MgSn₅ (No. 189) by DFT (PBEsol) => lattice parameter a 5.690 angstrom, unit cell dimension c 5.418 angstrom, ρ 6.754 g/cm³, average nearest-neighbor distance ⟨dNN⟩ 3.248 angstrom
CuGaGe (No. 216) by r2SCAN meta-GGA => ρ 7.008 g/cm³, average nearest-neighbor distance ⟨dNN⟩ 2.512 angstrom, lattice parameter a 5.800 angstrom, average Cu-site bond length (8 nearest neighbors) 2.512 angstrom
In₂AlPAs₂ (No. 8) by M06-SX => volume 25.2 Å3/atom
MgB₂C₂ (No. 58) by DFT (PBEsol) => formation energy per atom -0.15 eV per atom
HgZn₃Se₂Te₂ (No. 156) by r2SCAN meta-GGA => min. optical phonon freq. at Γ (imag. as negative) 20.94 cm^-1
Hf₂Co (No. 164) by optB88-vdW => volume 17.7 Å3/atom
BaAu2Ge2 (I4/mmm) by HISS+SOC => average DOS within approximately ±0.2 eV of the Fermi level 0.295 states/eV per atom
MgZr₃ (No. 139), +1.5% biaxial strain in the (001) plane by r2SCAN meta-GGA => E_strained − E_unstrained 4.227 meV atom⁻¹, mean in-plane stress σ∥ (positive = tensile) 1.998 GPa
BaAg₂AuZn (No. 107) by r2SCAN meta-GGA => formation energy per atom -0.34 eV per atom
TaIr (No. 123) by mBEEF => average DOS within approximately ±0.2 eV of the Fermi level 0.682 states/eV per atom, mean Fermi speed 6.787 10⁵ m/s
Al₂BAs₃ (No. 44), +0.5% biaxial strain in the (100) plane by r2SCAN meta-GGA => theoretical minimum direct band gap 1.413 eV
InAl3N2As2 (P3m1) by r2SCAN meta-GGA => lattice parameter a 3.663 angstrom, unit cell dimension c 12.07 angstrom, ρ 4.423 g/cm³, average nearest-neighbor distance ⟨dNN⟩ 2.163 angstrom, minimum distance from As to its nearest neighbors 2.343 angstrom, d_max from As to its first coordination shell 2.439 angstrom
Li₂HgPbO₄ (No. 121) by SevenNet-0 (machine-learned potential) (remark: doubtful: it relaxed to a cell whose proportions differ from the given one's by over 8%) => min. optical phonon freq. at Γ (imag. as negative) 40.90 cm^-1
Mg4MnSe2Te3 (Imm2) by PBEsol+DMFT (remark: not the ground state) => maximum long-time d-shell magnetic moment in the paramagnetic phase 4.822 μB, largest unscreened (instantaneous) d-shell local moment 4.841 μB
HfV₂Al₄ (No. 139) by HSE06 hybrid DFT => average DOS within approximately ±0.2 eV of the Fermi level 0.331 states/eV per atom, arithmetic mean of the Voigt and Reuss shear moduli 97.01 GPa, E_VRH 237.3 GPa, elastic constant C11 245.8 GPa, elastic constant C12 129.7 GPa, elastic constant C13 57.83 GPa
La2CaAl (P4/mmm) by OFR2 => volume 33.5 Å3/atom
ordered HgS₀.₂Se₀.₈ (No. 160) by optB86b-vdW (remark: doubtful: it includes the strain energy of another functional's geometry) => formation energy per atom -0.13 eV per atom
Hf₃N (No. 182) by DFT (PBEsol) => bulk modulus B0 163 GPa
ZrNiSi₄ (No. 166) by LDA (VWN) => average DOS within approximately ±0.2 eV of the Fermi level 0.289 states/eV per atom
Cs₂ScAlTe₄ (No. 5), +2% biaxial strain in the (001) plane by DD-r²SCANH => theoretical E_gap 3.66 eV
Zr₃Si₃N₈ (No. 166) by r2SCAN meta-GGA => volume 10.9 Å3/atom
Sc₃GaO (No. 47) by SevenNet-l3i5 (machine-learned potential) => min. optical phonon freq. at Γ (imag. as negative) 60.53 cm^-1
ordered Mg₀.₇₅Zn₀.₂₅Se (No. 8) by MACE-MPA-0 (machine-learned potential) => bulk modulus B0 48 GPa
CaNiF₆ (No. 148) by PET-MAD-S 1.6+D3(BJ) (machine-learned potential) => volume 12.7 Å3/atom
CsAgAlF₆ (No. 5) by r²SCAN+SOC => average DOS within approximately ±0.2 eV of the Fermi level 0.613 states/eV per atom
Nb₃V₃C₂N₄ (No. 156) by MACE-MPA-0 (machine-learned potential) => elastic constant C44 96.66 GPa, polycrystalline Poisson's ratio ν (Hill average) 0.376, longitudinal wave velocity of the polycrystalline aggregate 7.220 km s⁻¹, vt (polycrystal) 3.218 km s⁻¹, Debye temperature ΘD from the average sound velocity 502.6 K
CdZn3Se2STe (Cm) by r2SCAN meta-GGA => ρ 5.255 g/cm³, average nearest-neighbor distance ⟨dNN⟩ 2.456 angstrom, lattice parameter a 8.235 angstrom, lattice parameter b 8.238 angstrom, unit cell dimension c 5.834 angstrom, conventional unit cell angle β 90.49 degrees
HfAuCu4 (F-43m), at 8 GPa by PET-OMat-S (machine-learned potential) (remark: without LO-TO splitting) => highest-frequency Γ mode without LO–TO splitting 367 cm^-1
Nb₅Pt₃ (No. 65) by HSE06 hybrid DFT => theoretical E_gap 0.00 eV
ScGaAlN3 (Imm2), +0.75% uniaxial strain along [010] by DFT (PBEsol) (remark: without LO-TO splitting) => highest-frequency Γ mode without LO–TO splitting 636 cm^-1
BaAu₂Si₂ (No. 139) by PET-MAD-S 1.6 (machine-learned potential) => arithmetic mean of the Voigt and Reuss shear moduli 37.04 GPa, E_VRH 96.05 GPa, elastic constant C11 107.9 GPa, elastic constant C12 52.74 GPa, elastic constant C13 65.48 GPa, elastic constant C33 133.9 GPa
TiSi₃C₄ (No. 160) by PET-OMAD-S (machine-learned potential) => formation energy per atom -0.17 eV per atom